compound, case, method, remark, lattice parameter a [Å]
zinc blende GaN co-doped with 8.33% Ca and 8.33% Zr on the cation sites, "relaxed lattice parameters and positions (zero stress), one Ga₄₀Ca₄Zr₄N₄₈ SQS, no configurational averaging", r2SCAN+rVV10, not checked against measurements, 4.590